DFT results

NO on PF3-precovered Ir(111) (2.9 PF3/nm²), in-plane cell area 1.03 nm² by rev-vdW-DF2 → d_min(N–Ir), adsorbate N to surface Ir 2.07 Å, d(N–O) in the adsorbate 1.21 Å